{"compound": "C54 TiSi2", "space_group": "Fddd, orthorhombic", "system": "(001) face, t_film = 8.5 Å", "method": "AM05", "N(E) within ~0.2 eV of E_F [states/eV per atom]": 0.739}
{"compound": "NbS", "space_group": "P-6m2, hexagonal", "system": "(11-20) face, t_film = 4.9 Å", "method": "MS2", "N(E) within ~0.2 eV of E_F [states/eV per atom]": 0.200}
{"compound": "PtNiGeSi", "space_group": "P4mm", "method": "DFT (PBEsol)", "remark": "doubtful", "N(E) within ~0.2 eV of E_F [states/eV per atom]": 0.228}
{"compound": "YNiC2", "space_group": "Amm2, orthorhombic", "system": "(010) face, t_film = 4.5 Å", "method": "DFT-LDA", "N(E) within ~0.2 eV of E_F [states/eV per atom]": 0.721}
{"compound": "Al2Cu", "space_group": "C2/m, monoclinic", "system": "(001) face, t_film = 13.5 Å", "method": "DFT (PBE)", "N(E) within ~0.2 eV of E_F [states/eV per atom]": 0.324}
{"compound": "Li2AuP", "space_group": "P63/mmc, hexagonal", "system": "(0001) face, t_film = 11.7 Å", "method": "DFT (PBE)", "N(E) within ~0.2 eV of E_F [states/eV per atom]": 0.082}
{"compound": "Ti2Mo2CN", "space_group": "I-4m2, tetragonal", "system": "(100) face, t_film = 8.4 Å", "method": "DFT (PBEsol)", "N(E) within ~0.2 eV of E_F [states/eV per atom]": 0.735}
{"compound": "NiCu2", "space_group": "Immm, orthorhombic", "method": "DFT (r2SCAN)", "N(E) within ~0.2 eV of E_F [states/eV per atom]": 0.530, "average electron speed at the Fermi level [10⁵ m/s]": 4.974}
{"compound": "Cu3Ga", "space_group": "P63/mmc, hexagonal", "system": "(0001) face, t_film = 4.3 Å", "method": "DFT (PBE)", "remark": "doubtful", "N(E) within ~0.2 eV of E_F [states/eV per atom]": 0.275}
{"compound": "ZrTiCS", "space_group": "R3m, rhombohedral", "system": "(11-20) face, t_film = 5.0 Å", "method": "vdW-DF-cx", "N(E) within ~0.2 eV of E_F [states/eV per atom]": 0.546}
{"compound": "HfWNi4", "space_group": "C2/m, monoclinic", "method": "DFT (PBE)", "N(E) within ~0.2 eV of E_F [states/eV per atom]": 0.482}
{"compound": "B1 HfC", "system": "(001) face, t_film = 9.3 Å", "method": "DFT-LDA", "N(E) within ~0.2 eV of E_F [states/eV per atom]": 0.153}
{"compound": "MgW", "system": "(100) slab, thickness ≈ 12 Å, In substituted for the outermost Mg", "method": "DFT (PBEsol)", "N(E) within ~0.2 eV of E_F [states/eV per atom]": 0.690}
{"compound": "Rb2SbCl6", "space_group": "Fm-3m, cubic", "system": "(111) face, t_film = 11.7 Å", "method": "DFT (PBEsol)", "N(E) within ~0.2 eV of E_F [states/eV per atom]": 0.375}
{"compound": "FeCo3", "space_group": "C2/c, monoclinic", "system": "(001) face, t_film = 4.0 Å", "method": "AM05", "N(E) within ~0.2 eV of E_F [states/eV per atom]": 1.338, "spin polarization near the Fermi level [%]": -70.26, "maximum atom-resolved spin moment [μ_B]": 2.675}
{"compound": "RuCuAl4", "space_group": "I422, tetragonal", "method": "optB88-vdW", "N(E) within ~0.2 eV of E_F [states/eV per atom]": 0.487}